First-principles data

- Mo₆V (10-11) (space group R-3m, #166), slab thickness = 3.7 Å: r2SCAN electronic DOS in a window of about ±0.2 eV centered on the Fermi energy 1.041 states/eV per atom
- Nb₄SbSe₈ (0 0 1) (space group F-43m, #216), slab thickness = 15.8 Å: vdW-DF2 E_vac − EF 5.1 eV
- Co₄LiSi₂Ti (space group P4/mmm, #123): r2SCAN (remark: doubtful: it includes the strain energy of another functional's geometry) ΔE_mix vs. Fm-3m TiCo₂Si and Fm-3m LiCo₂Si 23.39 meV/atom
- Au₄CuGa₃La₂ (space group P-4m2, #115), cadmium substituting for gold (Cd_Au) (site 2 of 3), substituted fraction x = 1/16: PBEsol cell parameter a 4.434 angstrom, c 10.24 angstrom, average distance from the impurity site to the 4 nearest atoms 2.691 angstrom, atomic volume change ΔΩ/Ω0 0.454 %
- Cu2CdGeTe4 (space group I-42m), Ti substituting for Cd, 1 in 5: r2SCAN+rVV10 (remark: doubtful) substitution energy 0.1 eV
- TiPd4 (space group I4/m), (110) surface, 13.1 Å film: HSE06 theoretical VBM–CBM gap 0.0 eV
- BCuO₂ (space group I-42d, #122), indium substituting for boron (In_B), substituted fraction x = 1/10: HSE06 theoretical largest eigenvalue gap in the neighborhood of the Fermi level 1.960 eV, theoretical energy gap between occupied and unoccupied states 1.960 eV
- Cd₄NiPd₂ (space group I4/mmm, #139): PET-OMat-S (machine-learned potential) (remark: doubtful: the cell and its end members may not have kept one structure) ΔE_mix vs. Immm Pd₃Cd₄ and Immm Ni₃Cd₄ 5.205 meV/atom